We ran DFT-PBEsol on orthorhombic CoIr2Cu3Al3 (#42) and found that its DOS within ~0.4 eV of E_F is 0.490 states/eV per atom and its mixing energy relative to CoCuAl and IrCuAl in the I4mm structure is 5.706 meV/atom. We ran DFT (LDA) on triclinic MgAg5Bi2Se8 (#1) (two solute atoms near each other) and found that its DOS within ~0.4 eV of E_F is 0.520 states/eV per atom. When a neutral iridium vacancy (VIr) in tetragonal Sr2IrN2 (#139) (vs. pure elements, 25 atoms/cell) is calculated with vdW-DF2 (remark: doubtful: it includes the strain energy of another functional's geometry), the ΔE_f is 1.87 eV. When a ruthenium-for-osmium substitution (RuOs) (site 2 of 2) in orthorhombic OsSi2 (#64) (1 of 8 replaced) is calculated with BEEF-vdW (remark: doubtful: it includes the strain energy of another functional's geometry), the substitution energy E_sub is -0.23 eV. We ran hybrid DFT (HSE06) on NbMo5CN5 (Pm) and found that its DOS within ~0.4 eV of E_F is 0.347 states/eV per atom. We ran optB88-vdW on the (11-20) surface of Mg6Pd2Cu (P-3m1) (6.9 Å film) and found that its E_vac − E_F is 4.07 eV. We ran DFT (r2SCAN) on neutral germanium on the carbon site (GeC) in orthorhombic Ge5Si2C (#35) (vs. pure elements, 32 atoms/cell) and found that its ΔE_f is -2.12 eV. When InGa4P5 (I-4m2) is calculated with hybrid DFT (HSE06), the theoretical band gap is 2.23 eV.